Simulation summary

AgZnSn in P63mc was studied in DFT (LDA), where its electronic DOS in a window of about ±0.2 eV centered on the Fermi energy equals 0.473 states/eV per atom.

B2 ruthenium aluminide (-4.5% uniaxial strain along [111], other dimensions held) was studied in rev-vdW-DF2, where its electronic DOS in a window of about ±0.2 eV centered on the Fermi energy equals 0.740 states/eV per atom, its ⟨vF⟩ equals 5.844 10⁵ m/s, its strain energy equals 36.75 meV atom⁻¹ and its axial stress under uniaxial loading (tensile positive) equals -20.89 GPa.

Within MS2, YPd2Zn in Fm-3m is found to have an electronic DOS in a window of about ±0.2 eV centered on the Fermi energy of 0.566 states/eV per atom and a ⟨vF⟩ of 6.635 10⁵ m/s.

La2PdIrIn4 in Amm2 was studied in HSE12+SOC, where its electronic DOS in a window of about ±0.2 eV centered on the Fermi energy equals 0.460 states/eV per atom.

Within hybrid DFT (HSE06), MoCuNi2 in I4/mmm (on the lattice of MoPtNi2) is found to have an electronic DOS in a window of about ±0.2 eV centered on the Fermi energy of 0.448 states/eV per atom, a spin polarization around the Fermi energy of 21.53 % and a highest spin magnetic moment among all atomic sites of 0.529 μB.

Within DFT (LDA), TiCuAl2 in Imm2 (on the lattice of CoCuAl2) is found to have an electronic DOS in a window of about ±0.2 eV centered on the Fermi energy of 0.799 states/eV per atom and a ⟨vF⟩ of 3.462 10⁵ m/s.

Within LDA (VWN), antiperovskite Mn3HgN in Pm-3m (remark: not the ground state) is found to have an electronic DOS in a window of about ±0.2 eV centered on the Fermi energy of 0.866 states/eV per atom, a spin polarization around the Fermi energy of -37.60 % and a highest spin magnetic moment among all atomic sites of 2.908 μB.

Mg2CuSi2 in P4/mbm was studied in DFT (PBEsol), where its electronic DOS in a window of about ±0.2 eV centered on the Fermi energy equals 0.377 states/eV per atom.

MoB2 (molybdenum diboride) in I41/amd was studied in optB88-vdW, where its electronic DOS in a window of about ±0.2 eV centered on the Fermi energy equals 0.435 states/eV per atom.

Within DFT (PBEsol), MoS3 (molybdenum trisulfide) in Imma is found to have an electronic DOS in a window of about ±0.2 eV centered on the Fermi energy of 0.675 states/eV per atom.

Ti2Ga in I4/mmm was studied in optB86b-vdW, where its electronic DOS in a window of about ±0.2 eV centered on the Fermi energy equals 0.678 states/eV per atom and its ⟨vF⟩ equals 3.049 10⁵ m/s.

Within DFT (PBEsol), Ge3C in R-3m is found to have an electronic DOS in a window of about ±0.2 eV centered on the Fermi energy of 0.113 states/eV per atom.

Within hybrid DFT (HSE06), PtIr2Si4 in R-3m (at 3 GPa) is found to have an electronic DOS in a window of about ±0.2 eV centered on the Fermi energy of 0.287 states/eV per atom.

Within DFT (r2SCAN), Ta2W4Ti in R-3m is found to have an electronic DOS in a window of about ±0.2 eV centered on the Fermi energy of 0.922 states/eV per atom.

Within DFT (r2SCAN), Y3Al in Pm-3m is found to have an electronic DOS in a window of about ±0.2 eV centered on the Fermi energy of 1.173 states/eV per atom, a ⟨vF⟩ of 3.146 10⁵ m/s, a G_Hill of 34.20 GPa, a Young's modulus E in the Hill approximation of 83.81 GPa, a single-crystal elastic constant C11 of 86.33 GPa and a single-crystal elastic constant C12 of 33.10 GPa.

Within OFR2, Mo4IrPt3 in Amm2 is found to have an electronic DOS in a window of about ±0.2 eV centered on the Fermi energy of 0.584 states/eV per atom.

A15 V3Pt in Pm-3n (-0.75% uniaxial strain along [110]) was studied in hybrid DFT (HSE06), where its electronic DOS in a window of about ±0.2 eV centered on the Fermi energy equals 0.931 states/eV per atom, its strain energy equals 0.673 meV atom⁻¹ and its axial stress under uniaxial loading (tensile positive) equals -2.199 GPa.

Within DFT (PBEsol), ZrAgAu4 in F-43m (on the lattice of ZrAgCu4) is found to have an electronic DOS in a window of about ±0.2 eV centered on the Fermi energy of 0.367 states/eV per atom.

CaGe in Cmcm was studied in DFT (PBEsol), where its electronic DOS in a window of about ±0.2 eV centered on the Fermi energy equals 0.452 states/eV per atom, its ⟨vF⟩ equals 4.141 10⁵ m/s, its G_Hill equals 36.66 GPa, its Young's modulus E in the Hill approximation equals 88.66 GPa, its Poisson's ratio from the Hill-averaged bulk and shear moduli equals 0.209 and its isotropic aggregate VP equals 5.061 km/s.

Within LDA (VWN), LaAgMgCd4 in P4/mmm is found to have an electronic DOS in a window of about ±0.2 eV centered on the Fermi energy of 0.754 states/eV per atom.

Pd2B in Pnnm (+2% uniaxial strain along [001]) was studied in HSEsol, where its electronic DOS in a window of about ±0.2 eV centered on the Fermi energy equals 0.205 states/eV per atom, its strain energy equals 2.587 meV atom⁻¹ and its axial stress under uniaxial loading (tensile positive) equals 3.184 GPa.

SrZnAg in P-6m2 was studied in WC, where its electronic DOS in a window of about ±0.2 eV centered on the Fermi energy equals 0.568 states/eV per atom and its ⟨vF⟩ equals 6.288 10⁵ m/s.

Within DFT (r2SCAN), HfPdGeSi in Pmn21 is found to have an electronic DOS in a window of about ±0.2 eV centered on the Fermi energy of 0.356 states/eV per atom.

Within DFT (r2SCAN), Fe2CrCSn in P4/mmm (+1.5% uniaxial strain along [001]) is found to have an electronic DOS in a window of about ±0.2 eV centered on the Fermi energy of 0.670 states/eV per atom, a spin polarization around the Fermi energy of -15.58 %, a highest spin magnetic moment among all atomic sites of 2.346 μB, a strain energy of 2.220 meV atom⁻¹ and an axial stress under uniaxial loading (tensile positive) of 3.395 GPa.